Crystal	Space group	System	Functional	ΔE_f [eV atom⁻¹]	measured
orthorhombic NiMnAs	Pnma, No. 62	-	r2SCAN	-0.40	-
tetragonal In7Ag16B8AsS32	I-4, No. 82	-	HSE06	-0.40	-
rhombohedral Bi8PtPd8Y7	R3m, No. 160	-	r2SCAN	-0.88	-
Sc4SbTe4	C2/m	-	r2SCAN+rVV10	-1.38	-
Sc4Sb3S	Cmmm	-	r2SCAN+rVV10	-1.33	-
GdOCl	P4/nmm	-	r2SCAN	-3.38	formation enthalpy = -3.398 eV/atom (tetragonal, 298 K)
cubic AlCo10B3	Fm-3m, No. 225	-	r2SCAN	-0.14	-
Mn9Co8NiAl18	C2/m	-	r2SCAN	-0.42	-
tetragonal BaTe3	P-421m, No. 113	-	r2SCAN+rVV10	-1.08	-
orthorhombic As4S3	Pnma, No. 62	-	HSE06+D3	-0.08	-
HfOsSi	Ima2	-	r2SCAN	-0.91	-
Ca3Co16AlO32	C2	-	r2SCAN+U	-1.42	-
GaZr6N3	P21/m	-	LDA	-1.43	-
trigonal PtIr2	P-3m1, No. 164	-	r2SCAN+rVV10	0.05	-
rhombohedral Sn2Ru3Ti2	R3m, No. 160	-	r2SCAN	-0.47	-
Ru4Ir5	I4/mmm	-	r2SCAN	-0.02	-
cubic Al12Si	Im-3, No. 204	-	r2SCAN	0.13	-
Ti2W	P-3m1	-	r2SCAN	0.01	-
rhombohedral SnGa2Br6	R3, No. 146	-	r2SCAN+rVV10	-0.83	-
cubic HgTe	F-43m, No. 216	ISPIN = 1	r2SCAN+rVV10	-0.17	HgTe (F-43m): formation enthalpy = -33.9 kJ/mol (298 K)
orthorhombic ScSbS3	Pnma, No. 62	-	r2SCAN	-1.25	-
tetragonal RuTa8	I4/mmm, No. 139	-	r2SCAN+rVV10	-0.15	-
orthorhombic BaGe2O5	Cmce, No. 64	-	r2SCAN	-2.24	-
SrPd3Cu2	P6/mmm	-	r2SCAN	-0.39	-